Simulation summary

formula & space group & case & functional & γ$_{surf}$ [J/m^2] \\
\hline
WAl & P4/nmm & (110) surface, 11.5 Å film & PET-OMAD-S (machine-learned potential) & 2.3 \\